[DFT-PBEsol] Mg2GeSe4 (Fd-3m, No. 227), (001) biaxial strain, ε = -0.75%: volume = 23 Å3/atom
[TM] PbMg2Cl6 (P-31m, No. 162), (0001) biaxial strain, ε = +3%: volume = 25 Å3/atom